Computed values

- bare monoclinic HfO2(001), etch step (*Cl)3(*O)(*OH)HfCl → the surface without it + HfCl4(g) (HfCl4 leaving; once the site has reacted with 4 HCl), 1.06 nm² cell: r2SCAN+rVV10 (remark: the surface is metastable, as it has a lower form) zero-point vibrational energy correction to the reaction energy, final state the separated products -0.06 eV
- Cu (space group Fm3̄m), substitutional W-P pair (both on Cu sites), 108 atoms in the defect-free supercell: r2SCAN (remark: this method missed its lab check on indium's pairs in Cu and Ag) binding energy of the lowest-energy configuration found (positive = attractive) 0.377 eV
- CHNH(ads) → HCN(ads) + H(ads) on Si-terminated Mo₅Si₃(110): r2SCAN+rVV10//rev-vdW-DF2 (remark: not checked against measurements) ΔE_r (each adsorbed species calculated separately) 0.15 eV
- rutile-structured TiO₂ with Ti-site Zr substitution (4 in 8 f.u.), Cm (No. 8), one SQS, σ_ij = 0: r2SCAN+rVV10 (remark: not checked against measurements; its symmetry isn't settled) fraction of O character at the top of the valence band 0.99, Ti-projected weight of the conduction band edge 0.89, O-projected weight of the conduction band edge 0.07, Zr-projected weight of the conduction band edge 0.05
- Pt in place of one W atom 4.4 Å below the W(110) surface: r2SCAN+rVV10 on rescaled rev-vdW-DF2 geometries (remark: the same calculation in rev-vdW-DF2 missed its lab check on pure metals) Pt_W defect formation energy with chemical potentials from solid Pt and solid W 0.96 eV
- solid rhodium 2,4-pentanedionate (Rh(C5H7O2)3), hypothetical P21/c molecular crystal with 4 formula units in the primitive cell, packing taken from the Cr analog: PBE0-D4//rev-vdW-DF2 (remark: the same calculation in rev-vdW-DF2 missed its lab check on differences between like compounds; melting and decomposition are ignored; this method overstates metal-organics' vapor pressures, on average over tenfold) common logarithm of the equilibrium vapor pressure in Pa at 25 °C -3.5, common logarithm of the equilibrium vapor pressure in Pa at 100 °C 1.1, common logarithm of the equilibrium vapor pressure in Pa at 150 °C 3.1, common logarithm of the equilibrium vapor pressure in Pa at 200 °C 4.8, sublimation temperature T_sub at a vapour pressure of 1 mmHg 397 K
- gaseous Ru(acac)(CO)2, name: (acetylacetonato)dicarbonylruthenium: ωB97M-V without VV10//ωB97X-D3(BJ) (remark: not checked against measurements) mean static electronic polarisability 20.5 Å3
- neutral Si atom interacting with a neutral Ba atom in vacuum, state: lowest found, ratio: interaction energy / unscreened nuclear repulsion energy: scalar-relativistic r2SCAN (remark: not checked against measurements) screening function at an interatomic distance of 2 Å 0.000219, screening function at an interatomic distance of 2.2 Å -9.93e-05, screening function at an interatomic distance of 2.4 Å -0.000310
- SF6 adsorbed on bare Ru(0001), coverage 0.99 per nm², intact: r2SCAN+rVV10 (remark: at best metastable, as a reacted form is lower in r2SCAN+rVV10) minimum non-bonding separation of adsorbate F from surface Ru 3.13 Å, largest change in d(S–F) from the free to the adsorbed molecule 0.008 Å
- amorphous InGaZnO4 with 6.9 OH per nm², HfCl4 adsorbed on a full inhibitor layer of (dimethylamino)trimethylsilane (bound by SiMe3(NMe2) + H* → SiC3H9* + C2H7N; 3.4 per nm²), 1.16 nm² cell, gas at 10 Pa: transition-state theory on r2SCAN+rVV10 (remark: not checked against measurements; one patch of a glass that a learned potential made; the slab has a lower form; with estimated vibrations) log10 θ_eq of the intact molecule at 250 °C, neglecting reactions -9.8
- w-AlN:La with La at 8.33% of cation sites, Al₄₄La₄N₄₈ SQS (one configuration), (0001) film strained biaxially by -1%, homogeneous +P to -P or reverse switching through the layered hexagonal structure: LDA (remark: the same calculation in r2SCAN+rVV10 missed its lab check; real films switch at far lower fields) intrinsic coercive field for forward switching, from the steepest slope of the energy path 40.7 MV/cm, backward intrinsic coercive field (maximum-slope estimate from the switching path) 39.9 MV/cm
- near-interface Si dangling bond with three N back-bonds at Si₃N₄ on both polar faces of Al₀.₂₅Ga₀.₇₅N, 1.0 Å inside the a-Si₃N₄ layer, measured from interface 2 with the N-face (0001̄) of Al₀.₂₅Ga₀.₇₅N: HSE06 (remark: one site in one model) net spin magnetic moment in charge state 0 1 μ_B, length of the shortest bond formed by the Si atom, with N, charge state 0 1.761 Å, IAO charge of the Si atom, charge state 0 1.09 e, Hirshfeld spin on the main spin-bearing atom, Si, q = 0 0.56 μ_B
- dissociation of adsorbed CH₃CH(CH₃)O into adsorbed CH₃CHCH₃ and an adsorbed O atom on Al-terminated γ-TiAl(110): harmonic transition-state theory on RPBE//rev-vdW-DF2 log₁₀ of the forward rate constant k_f (s⁻¹) at 200 °C 3.0, log₁₀ of the forward rate constant k_f (s⁻¹) at 300 °C 4.9, log₁₀ of the forward rate constant k_f (s⁻¹) at 400 °C 6.2, log10 of the reverse rate constant in s⁻¹ at 300 °C, per site at unit coverages -2.3
- GaP (space group F-43m), Mn on Ga's site at the antiphase boundary on (110), after sliding sideways from the ideal structure, charge -1, relative to its site in the bulk: HSE06 on r2SCAN geometries (VASP) (remark: not checked against measurements; the reference site may not be converged) E_site at d = 0.9 Å from the fault center (neighbors: 3 P, 1 Ga) 0.529 eV, relative energy of the site adjacent to 4 phosphorus atoms at a distance of 2.9 Å from the middle of the fault -0.133 eV
- gas-phase dissociative electron attachment e⁻ + InMe2(NEt2) → InMe(NEt2) + CH3⁻: r2SCAN-D4//ωB97X-D3(BJ) (remark: not checked against measurements) thermochemical threshold at 0 K 2.53 eV
- the reaction SiCl3N(C(CH3)(NCH3))(CH3)* → Me-amd* + SiCl3* on Ni/Si-terminated NiSi(111), Me-amd: N,N'-dimethylacetamidinate: RPBE//rev-vdW-DF2 (remark: a lower, chelated state may have been missed; only an estimate, as no saddle converged; the reactant is unbound in this method, so this means little) activation energy from the adsorbed reactant 0.74 eV
- cerium-doped ZrO₂ in the polar Pca2_1 phase, Ce on 12.5% of cation sites, (001) film, +2% biaxial strain, Zr₂₈Ce₄O₆₄ SQS cell, single domain, axis 1 = long axis, axis 3 ∥ P (fluorite reference): LDA (remark: not checked against measurements) C44 77 GPa, C55 70 GPa, C66 96 GPa
- otherwise H-terminated 4H-SiC(0001) with bilayer steps, reaction SiCl3CH3(g) → SiCl2CH3* + Cl* (dissociative adsorption; SiCl2CH3 goes to the C atom and Cl to the Si atom) at an atom of a step's edge and the lower terrace's nearest (bare C and bare Si), periodic surface cell, 2.62 nm²: r2SCAN+rVV10 (remark: not checked against measurements) pre-reaction adsorption energy, negative when bound -0.47 eV, reaction energy ΔE, separated reactants → product -2.25 eV
- one manganese atom on a suspended hexagonal BN single layer with one nitrogen monovacancy, binding site reached from above, in-plane periodic sheet, 71 atoms per cell excluding the adatom: HSE06+rVV10 on r2SCAN+rVV10 geometries highest occupied level relative to vacuum on the atom side -3.89 eV, LUMO level, with the atom-side vacuum level as zero -2.55 eV
- aqueous cleavage of the Zn-O bond of Zn(OH)(H2O)2-OGa(OH)2(H2O) (a cluster model of an oxide of In, Ga, Zn or Sn, such as IGZO or ITO) by F⁻, plus 3 explicit H2O, etchant conc. 1 M, route beginning with attachment of the incoming group to the metal: ωB97M-V/SMD//B3LYP-D4 (remark: this method missed its lab check; includes the metal's uptake of water; the metal may hold too few waters; forms with a further bridge, which can be much lower, were left out) Gibbs energy change ΔG for forming the prereaction complex from the separated reactants at 25 °C 8.0 kJ/mol, ΔG‡(TS1) vs. separated reactants (Zn–F formation, 25 °C) 23.6 kJ/mol, free energy at 25 °C of the intermediate with the bond unbroken and a new non-aqua ligand on the metal centre, relative to the isolated reactants -3.8 kJ/mol, Gibbs free energy of TS2 (Zn–O bond cleavage) relative to the separated reactants at 25 °C 25.7 kJ/mol, ΔG(separated reactants → product complex) at 25 °C 14.0 kJ/mol
- In-Ga-Zn oxide (amorphous, 5:1:3 metal atomic ratio), Zn atom (bonded to 4 O; 3.87 Å from the defect) at an O vacancy holding two H (charge +2; as one H on metal and a hydroxyl; the missing O was bonded to 2 In and 1 Zn; nearest metals In at 2.0 Å, In at 2.1 Å, Zn at 2.3 Å, In at 3.2 Å and Zn at 3.3 Å): LAK on r2SCAN geometries (remark: such values missed their lab check; a learned potential made the glass) electric quadrupole interaction constant C_Q(⁶⁷Zn) -30.5 MHz
- OH-terminated amorphous SiO₂ (4.1 OH nm⁻²), reaction O-H* + ZrCl4 → O-ZrCl3* + HCl at a full inhibitor layer of (dimethylamino)trimethylsilane (bound by SiMe3(NMe2) + H* → SiC3H9* + C2H7N; 2.8 per nm²), less one molecule per cell,, simulation cell cross-section 1.45 nm²: r2SCAN+rVV10 (remark: one patch of a glass that a learned potential made; the slab has a lower form) Bader charge of the reacting O atom at the transition state -1.47 e, Bader charge of the reacting H atom at the transition state 0.49 e, Bader charge of the reacting Zr atom at the transition state 2.46 e, Bader charge of the reacting Cl atom at the transition state -0.54 e
- gas-phase reaction e + ZrI₂ → ZrI + I⁺ + 2e: B2GP-PLYP-D3(BJ)//ωB97X-D3(BJ) (remark: not checked against measurements; includes a large, rough spin-orbit shift; a ground state's spin is unsure) thermochemical threshold at 0 K 14.31 eV
- w-GaN:Y with Y at 16.7% of cation sites, fully relaxed, one Ga₄₀Y₈N₄₈ SQS, lowest unconstrained polarization switching pathway found for 48 f.u.: r2SCAN (remark: not checked against measurements) polarization switching barrier 85.5 meV per formula unit
- Ga₂O₃ (amorphous), Ga atom (bonded to 4 O; 3.80 Å from the defect) at an O vacancy (charge +2; the missing O was bonded to 4 Ga; nearest metals Ga at 2.1 Å, Ga at 2.2 Å, Ga at 2.3 Å, Ga at 2.4 Å and Ga at 3.3 Å): r2SCAN (remark: not checked against measurements; a learned potential made the glass; without the cell's charged background, about 0.2 eV higher per unit of positive charge; with the core hole its sign may differ) Ga 1s BE shift (initial state only) vs. mean Ga BE of the defect-free film -0.20 eV, initial-state chemical shift of the Ga 1s XPS binding energy from the same atom's defect-free value 0.07 eV
- fourth intermediate in the aqueous cleavage of the Si-O bond of Si(OH)3-OB(OH)3⁻ (a cluster model of borosilicate glass) by HF with H3O⁺, 3 further explicit waters, etchant at 1 mol/L, its parts already together, associative path; at this point: adduct: B3LYP-D4/C-PCM internuclear distance of the scissile Si–O bond to the leaving group 1.918 Å, d(Si–F) of the new bond 1.703 Å, angle between the newly formed bond and the leaving-group bond 177 deg
- unsupported 3-cation-layer ZrO₂ (111) slab cleaved from the monoclinic P21/c phase, surface loading of 4 H₂O for every 49 Å² of each face: HSE06 on r2SCAN+rVV10 geometries (remark: not checked against measurements; sensitive to the arrangement of H) absolute vacuum-level difference between the two surfaces 0.00 eV, change in ionization potential relative to the bare film (from the bulk VBM, averaged over both surfaces) -0.83 eV
- Rh(111) with a single adatom, reaction RhCl2(PMe3)2* → RhCl2(PMe3)2(g) at the added Rh atom (originally bonded to 3 Rh), 1.55 nm^2 surface supercell: rev-vdW-DF2//r2SCAN+rVV10 (remark: not checked against measurements; a state may be metastable; its electronic state is in doubt; r2SCAN+rVV10's magnetism here may be an artefact) desorption energy of the etching product 3.82 eV
- a-Ga-Zn-O (cation ratio Ga:Zn = 1:1), Zn atom (neighbours O at 1.98, 2.01, 2.08 and 2.14 Å; nearest metal Ga at 2.91 Å; 2.14 Å from the defect) at an O vacancy (charge +1; the missing O was bonded to 2 Ga and 1 Zn; nearest metals Ga at 1.8 Å, Zn at 2.1 Å, Ga at 2.6 Å, Zn at 3.2 Å and Ga at 3.5 Å): HSE06 on r2SCAN geometries (remark: a learned potential made the glass; this form is never the stable one in HSE06) s-projected atomic spin population (PAW sphere) 0.013 electrons, p component of the local spin magnetization in the PAW sphere 0.015 electrons, d component of the site-projected spin magnetisation (PAW sphere) 0.008 electrons
- gas-phase dissociative ionization e⁻ + Ge(CH2tBu)Cl3 → Ge(CH2tBu)Cl2 + Cl⁺ + 2 e⁻: r2SCAN-D4//ωB97X-D3(BJ) (remark: not checked against measurements) thermochemical threshold at 0 K 16.90 eV
- ZrO₂ (amorphous) contacted on both sides by TiN(001), O atom (bonded to 1 Ti at 2.07 Å and 3 Zr at 2.11 to 2.16 Å; 2.0 Å into the amorphous ZrO2 from the electrode's outer plane) in a stack: PBEsol ΔSCF on r2SCAN geometries (remark: atoms' shifts narrowly missed their lab check; one small model of the interface; the stack has a lower, rebuilt form; the shift's zero is unsure by a few tenths of an eV) O 1s peak shift toward higher binding energy from the average position in a-ZrO₂ at 3 to 5.5 Å from the metal surface 0.27 eV, initial-state shift of the oxygen 1s binding energy from its average in the amorphous ZrO₂ at distances of 3 to 5.5 Å from the metal 0.38 eV, final-state (relaxation) component of the O 1s chemical shift referenced to the mean peak position in amorphous ZrO₂ at 3 to 5.5 Å from the metal -0.11 eV
- Pca21-phase ZrO₂ with silicon on 3.12% of its cation sites and charge-uncompensated vacancies on 3.12% of its O sites, cell relaxed to zero stress, single Zr₃₁SiO₆₂ SQS, all units switched together via the tetragonal structure: r2SCAN+rVV10 (remark: not checked against measurements) polarization switching barrier 25.1 meV per formula unit, total energy change on polarization reversal with the dopant configuration frozen 15.6 meV per formula unit, ½ΔP on switching, c-axis component 49.8 μC cm⁻²